First-principles data

monoclinic HfO2 (P21/c), W on Hf's site next to a vacancy of Hf, net spin 0 μB at charge 0 and 1 μB at charge -1 by HISS (remark: one charge is never the lowest (negative U); one vibration describes it poorly; such values missed their lab check) → effective phonon energy (charge 0, along the 0/-1 configuration coordinate) 65 meV, Huang Rhys factor (charge -1, from the geometry of charge 0) 90, effective phonon energy (charge -1, along the 0/-1 configuration coordinate) 34 meV